{"formula": "Rh4Ni", "sg": "I4/m, #87", "case": "(101) surface, 9.4 Å thick layer", "xc": "DFT (PBEsol)", "D(E) averaged from about 0.2 eV below to about 0.2 eV above EF [states/eV per atom]": 1.662}
{"formula": "Au8Ga2Sb", "sg": "C2/m, #12", "xc": "DFT (PBEsol)", "unit-cell edge length a [angstrom]": 16.20, "unit-cell parameter b [angstrom]": 3.846, "cell length c [angstrom]": 6.522, "D_calc [g/cm3]": 15.63, "average nearest-neighbor distance [angstrom]": 2.711, "conventional unit cell angle β [deg]": 106.2}